First-principles data

[HSE06] trigonal LiKSO4: calculated band-gap energy = 7.27 eV
[HSE06] CdSiTe3 [C2/m]: calculated band-gap energy = 1.16 eV